formula; space group; lab value; functional; calculated electronic band gap [eV]
triclinic NaH2As3O9; P-1, no. 2; -; HSE06 hybrid DFT; 5.0
monoclinic lithium silver zinc fluoride (LiAgZn2F6); C2/c, no. 15; -; HSE06 hybrid DFT; 4.0
Co2PdPt6; C2/m; -; HSE06 hybrid DFT; 0.0
type-IV clathrate Si; -; Si (Fd-3m): band gap = 1.11 eV (300 K); r2SCAN meta-GGA; 1.2
C5HF4N; Pnma; -; HSE06 hybrid DFT; 4.9
hexagonal manganese iron germanide (MnFe6Ge); P-6m2, no. 187; -; r2SCAN meta-GGA; 0.0
rhombohedral LaPdCuAl intermetallic; R3m, no. 160; -; r2SCAN meta-GGA; 0.0
triclinic C21H19P; P1, no. 1; -; HSE06 hybrid DFT; 3.6